Calculated properties

Mo at the Σ5 [001] symmetric tilt grain boundary with (310) boundary plane in fcc Cu, on Cu sites, solute coverage 2.47 atoms/nm²; LDA + Landauer transport (remark: the same calculation in r2SCAN missed its lab check on pure metals' clean boundaries; what a magnetic solute adds depends strongly on the functional; the functionals differ on the solute's moment; may not be converged; its magnetic state is unsure); specific resistance of one spin channel alone (spin up) 1.30 fΩ m²; specific resistance of one spin channel alone (spin down) 1.30 fΩ m²